DFT results

MACE-MPA-0+D3(BJ) (machine-learned potential) predicts that a neutral oxygen vacancy (V<sub>O</sub>) (next to 2 Ti) in SnTi<sub>2</sub>Sr<sub>3</sub>O<sub>9</sub> [P-3m1] (30-atom cell, from the pure elements) has an E<sub>f</sub> of 5.22 eV.
MS-B86bl gives neutral helium in an interstitial position (He<sub>i</sub>) in Bi<sub>2</sub>CaO<sub>6</sub> [P-31m] (27-atom cell, from the pure elements) (remark: doubtful: it includes the strain energy of another functional's geometry) an E<sub>f</sub> of 0.94 eV.
PBEsol predicts that a neutral carbon antisite on the silicon site (C<sub>Si</sub>) (site 2 of 2) in NbSi<sub>4</sub>C<sub>5</sub> [I-4m2] (50-atom cell, from the pure elements) has an E<sub>f</sub> of 3.23 eV.
PBEsol gives a neutral S vacancy (site 2 of 2) in Cd3Zn3S4Se2 [P-4m2] (24-atom cell, from the pure elements) an E<sub>f</sub> of 2.77 eV.